Y<sub>8</sub>Si<sub>3</sub>AsTe<sub>4</sub> [#166] by r2SCAN+rVV10 → hyperbolic window width 0.00 eV, average interband contribution to Im(ε) in the 800–2500 nm range 5.4
Al<sub>3</sub>Cu<sub>5</sub> [#65] by r²SCAN → compression modulus 144 GPa
CoSrN [#62] by r²SCAN → mean Sr Bader volume 19.3 Å3, mean Co Bader volume 18.9 Å3, mean N Bader volume 16.5 Å3
Ni<sub>7</sub>Y<sub>3</sub>Si<sub>4</sub> [#12] by r²SCAN → Re ε<sub>r</sub> at 633 nm wavelength -1.5, imaginary dielectric function ε<sub>2</sub>(633 nm) 20
Cs<sub>5</sub>IBr<sub>4</sub> [#139] by r2SCAN with spin–orbit coupling → valence-band spin splitting Δ<sub>v</sub> 0.00 meV, spin-splitting parameter α of the valence band 0.00 eV Å, conduction-band spin splitting 0.00 meV, spin-splitting coefficient α for conduction electrons 0.00 eV Å
Mn<sub>6</sub>CrGe<sub>6</sub> [#191] by r²SCAN → Cr-site V<sub>zz</sub> -1.20 ×10²¹ V/m², EFG asymmetry parameter η at the Cr site 0.00, size of the Cr NMR quadrupolar coupling C<sub>Q</sub> 4.35 MHz, highest Cr NQR frequency 2.18 MHz, Mn-site V<sub>zz</sub> -5.93 ×10²¹ V/m², EFG asymmetry parameter η at the Mn site 0.35
Zr<sub>2</sub>As [#62] by r²SCAN → elastic stiffness C44 84.3 GPa, elastic stiffness C55 42.0 GPa, elastic stiffness C66 96.3 GPa
IrFeZr<sub>4</sub> [#97] by r²SCAN → log-log slope of magnetic moment versus volume 3.10, bulk modulus of elasticity 126 GPa
Zr<sub>2</sub>CuNaF<sub>11</sub> [#2] by r²SCAN → elastic stiffness C44 32.9 GPa, elastic stiffness C55 39.7 GPa, elastic stiffness C66 48.0 GPa, elastic stiffness C14 -4.0 GPa, elastic stiffness C15 -2.8 GPa, elastic stiffness C16 -5.0 GPa
Al<sub>2</sub>Mg<sub>5</sub>Ba [#71] by r²SCAN → elastic stiffness C11 63.6 GPa, elastic stiffness C12 19.4 GPa, elastic stiffness C13 25.1 GPa, elastic stiffness C22 84.5 GPa, elastic stiffness C23 12.2 GPa, elastic stiffness C33 74.2 GPa
Co<sub>8</sub>Y<sub>3</sub>La [#160] by r²SCAN → Co 3d PDOS per atom integrated over occupied states 7.8, occupied Co 3d band centre relative to E<sub>F</sub> -2.17 eV
CaY2Zn3 [P4/mmm] by r²SCAN → Re ε<sub>r</sub> at 633 nm wavelength -3.1, imaginary dielectric function ε<sub>2</sub>(633 nm) 14
CuMg14NiO16 [P4/mmm] by r2SCAN+U → calculated E<sub>g</sub> 0.50 eV
Bi<sub>5</sub>GaPt<sub>4</sub> [#12] by r²SCAN → Pt 5d PDOS at E<sub>F</sub> (states/eV/Pt atom) 0.23, Ga 4s PDOS at E<sub>F</sub> (states/eV/Ga atom) 0.089, Ga 4p PDOS at E<sub>F</sub> (states/eV/Ga atom) 0.24, Bi 6s PDOS at E<sub>F</sub> (states/eV/Bi atom) 0.033, Bi 6p PDOS at E<sub>F</sub> (states/eV/Bi atom) 0.48
SnPd<sub>2</sub>IrSc<sub>4</sub> [#166] by r²SCAN → absorptive part of the interband relative permittivity at 0.5 eV 54, absorptive part of the interband relative permittivity at 0.75 eV 63, absorptive part of the interband relative permittivity at 1 eV 38, absorptive part of the interband relative permittivity at 1.25 eV 23, absorptive part of the interband relative permittivity at 1.5 eV 15, absorptive part of the interband relative permittivity at 2 eV 11
CrMnLaSr<sub>3</sub>O<sub>8</sub> [#38] by r2SCAN+U → La-site V<sub>zz</sub> -11.9 ×10²¹ V/m², EFG asymmetry parameter η at the La site 0.02, size of the La NMR quadrupolar coupling C<sub>Q</sub> 59.4 MHz, highest La NQR frequency 12.7 MHz, Mn-site V<sub>zz</sub> 0.70 ×10²¹ V/m², EFG asymmetry parameter η at the Mn site 0.38
C10H11MnO3 [P21/m] by r2SCAN+rVV10 → conduction-band density-of-states effective mass 7.4 m_e, electron effective density of states (Nc) at room temperature 5e+20 cm^-3, energy separation between the two lowest conduction bands 0.00 eV, effective mass of a hole (m*<sub>h</sub>) 15 m_e, effective hole mass for density of states calculations 13 m_e, 300 K effective density of valence-band states N<sub>V</sub> 1.2e+21 cm^-3
CuLaPF [#129] by r²SCAN → ΔH<sub>f</sub> -2.22 eV per atom
TbFeC2 [Amm2] by r²SCAN → mean Tb Bader volume 15.2 Å3, mean Fe Bader volume 12.4 Å3, mean C Bader volume 11.2 Å3
Mo<sub>4</sub>V<sub>2</sub>Nb<sub>5</sub> [#12] by r²SCAN → compression modulus 207 GPa
Tl3Au2Br7 [I4/mmm] by r2SCAN+rVV10 → CIELAB lightness L* 40, a* (CIELAB colour) 12, CIELAB b* -6, C* 14
GaAgSiSe<sub>4</sub> [#82] by r2SCAN+rVV10 → Se 4p PDOS per atom integrated over occupied states 4.5, VBM-referenced center of mass of the occupied Se 4p partial DOS -2.73 eV
Mg<sub>2</sub>SbN [#194] by r²SCAN → Sb 5s PDOS at E<sub>F</sub> (states/eV/Sb atom) 0.035, Sb 5p PDOS at E<sub>F</sub> (states/eV/Sb atom) 0.33, N 2p PDOS at E<sub>F</sub> (states/eV/N atom) 0.010
PdAuS2 [R-3m] by r²SCAN → bulk modulus of elasticity 72.5 GPa